HfO2 (Pca21), C on O's site next to a vacancy of O, charge -1, spin 1/2, on the O site with 3 Hf at a mean 2.10 Å and the O site with 4 Hf at a mean 2.18 Å, about C1 symmetry, nucleus: O with 3 Hf at 2.05 to 2.17 Å, 3.74 Å from the atom with the most spin; r2SCAN on HSE06 geometries (remark: this charge is never the stable one; the electron may be partly the host's own; in a test radical the isotropic part was over 25% off the all-electron value); ¹⁷O isotropic hyperfine coupling constant -10.5 MHz; ¹⁷O axial hyperfine parameter b with A∥ = a + 2b -2.92 MHz
InGaZnO4 (P2/m), substitutional Si impurity at the Ga site next to a native O interstitial (Si_{Ga}–O_{i}), Ga and Zn ordered in rows, charge 0, spin 1/2, about C1 symmetry, nucleus: O with 2 Ga at 1.82 to 2.11 Å and 2 Zn at 1.98 to 2.00 Å, 2.53 Å from the atom with the most spin; r2SCAN on HSE06 geometries (remark: this charge is never the stable one; in a test radical the isotropic part was over 25% off the all-electron value); ¹⁷O isotropic hyperfine coupling constant -13.8 MHz; ¹⁷O axial hyperfine parameter b with A∥ = a + 2b -3.81 MHz
wurtzite ZnO (P63mc), Cu on Zn's site next to a vacancy of Zn, charge +1, spin 2, about C1 symmetry, nucleus: O with 3 Zn at 2.01 Å, 5.11 Å from the atom with the most spin; DD-PBE0 on HSE06 geometries (remark: the ground state is unsure; sensitive to the k-mesh); ¹⁷O isotropic hyperfine coupling constant -13.1 MHz; ¹⁷O axial hyperfine parameter b with A∥ = a + 2b -31.1 MHz; C_Q(¹⁷O) -13.0 MHz; spin density integrated over the atom's Voronoi cell 0.839 electrons
alpha-quartz SiO2, substitutional P impurity at the Si site next to a H interstitial (P_{Si}–H_{i}), charge +1, spin 1/2, about C1 symmetry, nucleus: O with 1 P at 1.51 Å and 1 Si at 1.65 Å, 1.51 Å from the atom with the most spin; DD-PBE0 on HSE06 geometries (remark: this charge is never the stable one); ¹⁷O isotropic hyperfine coupling constant -61.6 MHz; ¹⁷O axial hyperfine parameter b with A∥ = a + 2b -18.5 MHz; C_Q(¹⁷O) -7.60 MHz; spin density integrated over the atom's Voronoi cell 0.098 electrons
beta-Ga2O3, substitutional Na impurity at the Ga site (Na_{Ga}), charge -1, spin 1/2, on the Ga site with 6 O at a mean 2.00 Å, about C1 symmetry, nucleus: O with 2 Ga at 1.90 to 2.05 Å and 1 Na at 2.28 Å, with the most spin; HSE; ¹⁷O isotropic hyperfine coupling constant -53.3 MHz; ¹⁷O axial hyperfine parameter b with A∥ = a + 2b -130 MHz; C_Q(¹⁷O) -14.4 MHz; asymmetry parameter of the electric-field-gradient (EFG) tensor 0.55; spin density integrated over the atom's Voronoi cell 0.885 electrons; site-projected net spin of s character (PAW sphere) 0.013 electrons
cubic In2O3, substitutional N impurity at the O site (N_{O}), charge +3, spin 1, about C1 symmetry, nucleus: O with 4 In at 2.15 to 2.25 Å, 2.86 Å from the atom with the most spin; DD-PBE0 on HSE06 geometries; ¹⁷O isotropic hyperfine coupling constant -3.44 MHz; ¹⁷O axial hyperfine parameter b with A∥ = a + 2b -2.21 MHz; C_Q(¹⁷O) -1.22 MHz; spin density integrated over the atom's Voronoi cell 0.031 electrons
B1 MgO, substitutional C impurity at the O site (C_{O}), charge 0, spin 1, about D3d symmetry, nucleus: O with 6 Mg at 2.10 to 2.14 Å, 2.97 Å from the atom with the most spin, mean of 6 alike; HSE; ¹⁷O isotropic hyperfine coupling constant -8.58 MHz; ¹⁷O axial hyperfine parameter b with A∥ = a + 2b -3.31 MHz; C_Q(¹⁷O) 0.32 MHz; asymmetry parameter of the electric-field-gradient (EFG) tensor 0.40; spin density integrated over the atom's Voronoi cell 0.038 electrons; site-projected net spin of s character (PAW sphere) 0.002 electrons
hexagonal La2O3, O vacancy (V_{O}), charge -2, spin 1, on the O site with 4 La at a mean 2.39 Å, about C3v symmetry, nucleus: O with 6 La at 2.64 to 2.84 Å, 5.19 Å from the atom with the most spin, mean of 3 alike; PBEsol on HSE06 geometries; ¹⁷O isotropic hyperfine coupling constant 1.40 MHz; ¹⁷O axial hyperfine parameter b with A∥ = a + 2b 0.07 MHz; C_Q(¹⁷O) 0.57 MHz; spin density integrated over the atom's Voronoi cell -0.002 electrons
monoclinic ZrO2 (P2_1/c), C interstitial (C_{i}), charge +3, spin 1/2, about C1 symmetry, nucleus: O with 1 C at 1.39 Å and 3 Zr at 2.26 to 2.32 Å, 1.39 Å from the atom with the most spin; HSE (remark: this charge is never the stable one); ¹⁷O isotropic hyperfine coupling constant -23.8 MHz; ¹⁷O axial hyperfine parameter b with A∥ = a + 2b -13.6 MHz; C_Q(¹⁷O) -7.56 MHz; asymmetry parameter of the electric-field-gradient (EFG) tensor 0.16; spin density integrated over the atom's Voronoi cell 0.074 electrons; site-projected net spin of s character (PAW sphere) 0.003 electrons
ordered Hf0.5Zr0.5O2 (Pc), substitutional N impurity at the O site (N_{O}), polar orthorhombic phase, Hf and Zr in alternate (001) planes, charge +2, spin 1/2, on the O site with 2 Hf and 1 Zr at a mean 2.11 Å, about C1 symmetry, nucleus: O with 2 Hf at 2.12 to 2.28 Å and 2 Zr at 2.16 to 2.20 Å, 2.52 Å from the atom with the most spin; r2SCAN on HSE06 geometries (remark: in a test radical the isotropic part was over 25% off the all-electron value); ¹⁷O isotropic hyperfine coupling constant -5.79 MHz; ¹⁷O axial hyperfine parameter b with A∥ = a + 2b -2.80 MHz
rutile SnO2 (P42/mnm), vacancy of Sn, charge -3, spin 1/2, about C1 symmetry, nucleus: O with 3 Sn at 2.07 to 2.08 Å, 2.61 Å from the atom with the most spin; PBEsol on HSE06 geometries; ¹⁷O isotropic hyperfine coupling constant -8.03 MHz; ¹⁷O axial hyperfine parameter b with A∥ = a + 2b -16.3 MHz; C_Q(¹⁷O) 5.04 MHz; spin density integrated over the atom's Voronoi cell 0.100 electrons
corundum (Al2O3), substitutional C impurity at the Al site next to an Al vacancy (C_{Al}–V_{Al}), charge +3, spin 5/2, about C1 symmetry, nucleus: O with 3 Al at 1.89 to 2.00 Å, with the most spin, mean of 3 alike; DD-PBE0 on HSE06 geometries; ¹⁷O isotropic hyperfine coupling constant -12.4 MHz; ¹⁷O axial hyperfine parameter b with A∥ = a + 2b -25.2 MHz; C_Q(¹⁷O) -13.1 MHz; spin density integrated over the atom's Voronoi cell 0.830 electrons
α-quartz GeO2, oxygen divacancy (V_{O}–V_{O}), charge +1, spin 1/2, about C1 symmetry, nucleus: O with 2 Ge at 1.73 to 1.77 Å, 3.55 Å from the atom with the most spin; HSE (remark: this charge is never the stable one); ¹⁷O isotropic hyperfine coupling constant -19.1 MHz; ¹⁷O axial hyperfine parameter b with A∥ = a + 2b -3.73 MHz; C_Q(¹⁷O) -7.88 MHz; asymmetry parameter of the electric-field-gradient (EFG) tensor 0.44; spin density integrated over the atom's Voronoi cell 0.021 electrons; site-projected net spin of s character (PAW sphere) 0.002 electrons
HfSiO4 (I4_1/amd), substitutional P impurity at the Si site (P_{Si}), charge 0, spin 1/2, about C2 symmetry, nucleus: O with 1 Si at 1.63 Å and 2 Hf at 2.12 to 2.26 Å, 3.31 Å from the atom with the most spin, mean of 2 alike; PBEsol on HSE06 geometries (remark: this charge is never the stable one); ¹⁷O isotropic hyperfine coupling constant -7.67 MHz; ¹⁷O axial hyperfine parameter b with A∥ = a + 2b -0.79 MHz; C_Q(¹⁷O) -2.42 MHz; spin density integrated over the atom's Voronoi cell 0.015 electrons